Simulation summary

- pentamolybdenum trisilicide (space group I4/mcm, No. 140), W5Si3-type structure, in tension along [001], other stresses relaxed: r2SCAN (remark: past the first instability in r2SCAN) minimum Mo–Mo distance at maximum stress among atoms that are neighbors in the unstrained crystal 2.65 Å, max. Mo-Mo interatomic distance at max. stress (zero-strain neighbor list) 3.64 Å, minimum Si–Si distance at maximum stress among atoms that are neighbors in the unstrained crystal 3.36 Å, max. Si-Si interatomic distance at max. stress (zero-strain neighbor list) 3.36 Å, shortest interatomic distance d(Mo–Si) at the highest stress for pairs that were neighbours before straining 2.38 Å, longest Mo-Si distance at maximum stress among pairs that are neighbours in the undeformed lattice 3.63 Å